Simulation summary

## thermal ALD of Rh on Rh(111) from [RhCl(CO)2]2, then O2, then H2, doses: 10 Pa for 2 s then 100 Pa for 10 s then 100 Pa for 10 s, with 5 s purges
a mean-field microkinetic model on r2SCAN+rVV10//rev-vdW-DF2 (worse than guessing on published processes) results
remark: this model missed its lab check; the model has no sink for the precursor's carbon, so any that stays limits growth; the slab's lower magnetic state isn't used; self-limited growth
net Rh atom uptake per ALD cycle at 100 °C: 0.86 atoms/nm²
net Rh atom uptake per ALD cycle at 200 °C: 3.8 atoms/nm²
net Rh atom uptake per ALD cycle at 300 °C: 5.0 atoms/nm²